Simulation summary

PET-MAD-S 1.6 (machine-learned potential) gives a neutral Te vacancy (site 2 of 3) in MgCd3SeTe3 [R3m] (32-atom cell, from the pure elements) a defect formation energy of 2.82 eV.
r2SCAN+SOC predicts that Na incorporated on the Pt sublattice in 1T-PtSe2 (sublattice concentration 1/18) (remark: doubtful: it includes the strain energy of another functional's geometry) has a substitution energy of 1.16 eV.
r2SCAN+D3(BJ)-ATM predicts that Al incorporated on the Mg sublattice in Ca1 Ga2 Mg1 [P4/mmm, no. 123] (sublattice concentration 1/8) (remark: doubtful) has a substitution energy of 0.38 eV.
SOGGA gives the (11-20) facet of In2 P2 Sr1 [R-3m, no. 166] (t_film = 4.1 Å) (remark: doubtful: it includes the strain energy of another functional's geometry) a γ_surf of 0.65 J m⁻².
r2SCAN predicts that ordered PdBiTe0.5Se0.5 [P21, no. 4] has a computed bandgap of 0.00 eV.
PBEsol predicts that the (11-20) facet of Be1 S5 Zn4 [R3m, no. 160] (t_film = 5.6 Å) has a γ_surf of 0.55 J m⁻².
BEEF-vdW predicts that the (001) facet of Cu2 S3 Zr1 [C2/m, no. 12] (t_film = 19.2 Å) (remark: doubtful: it includes the strain energy of another functional's geometry) has a γ_surf of 0.45 J m⁻².
PET-OMat-S (machine-learned potential) predicts that Ag2 Al2 Ba1 [P4/nmm, no. 129] (remark: without LO-TO splitting) has an ω_max(Γ) of 234 cm⁻¹.
HSE06 predicts that Ag3 Hf3 Hg1 Mg2 Ti3 [Cmm2, no. 35] has a formation enthalpy of -0.09 eV atom⁻¹.
HSE12s gives Nb incorporated on the Si sublattice in Hf3 Si2 [P4/mbm, no. 127] (sublattice concentration 1/12) a density of states N(E) averaged over approximately E_F ± 0.4 eV of 0.494 states/eV per atom.
PET-MAD-S 1.6 (machine-learned potential) gives Cd2 Hg1 S1 Se2 [I-4m2, no. 119] a shear modulus (VRH average) of 14.80 GPa, a Young's modulus E in the Hill approximation of 40.54 GPa, a single-crystal elastic constant C11 of 75.82 GPa, a single-crystal elastic constant C12 of 32.91 GPa, a single-crystal elastic constant C13 of 46.39 GPa and a single-crystal elastic constant C33 of 61.63 GPa.
r2SCAN+D3(BJ) predicts that ordered Hf0.5Zr0.5VSe4 [C2/m, no. 12] has a magnetic moment per atom of 0.19 μB/atom.